Calculated properties

compound & symmetry & functional & minimum first-shell distance around Li [angstrom] & distance from Li to its farthest first-shell neighbor [angstrom] \\
\hline
Cs2 I5 Li3 & C2/m & DFT-PBEsol & 2.696 & 3.092 \\
Br1 Cl1 I1 Li3 & Cc & DFT (r2SCAN) & 2.374 & 2.775 \\